Calculated properties

Q: What does r²SCAN+rVV10 on r²SCAN geometries give for (100) cleavage of Al<sub>2</sub>MgO<sub>4</sub> (#227) (spinel, cleaved between planes separated by 0.90 Å, O-terminated on one side and Mg-terminated on the other) (remark: not checked against measurements)?
A: The maximum traction under rigid separation (estimated at the r2SCAN peak-traction opening) is 34.2 GPa.

Q: What does PBEsol on rescaled r²SCAN geometries give for (111) cleavage of ZnTe (#216) (split across an interplanar gap of 2.65 Å, exposing zinc on one face and tellurium on the opposite face) (remark: not checked against measurements)?
A: The maximum traction under rigid separation (estimated at the r2SCAN peak-traction opening) is 10.2 GPa.

Task: estimate the PBEsol on rescaled r²SCAN geometries result for (10-11) cleavage of TaLiO<sub>3</sub> (#161) (LiNbO<sub>3</sub>-type, non-planar (corrugated) cut, the two halves interlocking by 0.60 Å, O-terminated on both sides) (remark: not checked against measurements; this cut was chosen for its relaxed work, and a flat one may break fewer bonds).
Answer: maximum traction under rigid separation (estimated at the r2SCAN peak-traction opening) 33.3 GPa